Computed values

Al3BP3Sb (P3m1) by MACE-MPA-0 (machine-learned potential) => volume 20.3 Å³ per atom
Al4P3As (Pmm2) by DFT (PBEsol) (remark: without LO-TO splitting) => highest zone-center phonon 434 cm⁻¹
YTlSe2 (P63/mmc) by DFT (PBEsol) => elastic constant C13 30.13 GPa, elastic constant C33 81.26 GPa, elastic constant C44 26.01 GPa, Poisson's ratio (Hill average) 0.270, longitudinal speed of sound in a polycrystal 3.378 km/s, transverse speed of sound in a polycrystal 1.896 km/s
Ba3SrO8 (Imm2) by DFT (PBEsol) => electron effective mass 0.98 electron masses
SrSnSSe (Pmm2) by r2SCAN meta-GGA => hole mass (harmonic mean over directions) 0.139 m_e
TaNbMn (Imma) by r2SCAN meta-GGA => density 11.24 g/cm³, mean distance to the nearest neighbour 2.706 Å, lattice constant a 5.177 Å, lattice constant b 5.215 Å, lattice constant c 7.196 Å, mean distance from the Nb site to its 6 nearest neighbours 2.583 Å
Sc3GaO (Pm-3m) by r2SCAN meta-GGA => volume 16.3 Å³ per atom
TaZr3Mo3Al (R3) by optB86b-vdW => density of states within about 0.2 eV of the Fermi level 1.025 states/eV per atom
MnFe2ZnN (P4/mmm) by r2SCAN meta-GGA (remark: without LO-TO splitting) => highest zone-center phonon 718 cm⁻¹
In3Ga4P6As (R3m), +3% biaxial strain in the (0001) plane by r2SCAN meta-GGA => lowest optical phonon at the zone centre (negative if imaginary) 36.41 cm⁻¹
Cd3ZnS2Se2 (R3m) by Stillinger-Weber (force field) => volume 25.0 Å³ per atom
Ba2TiS2Te2 (I4/mmm) by DFT-LDA => volume 27.4 Å³ per atom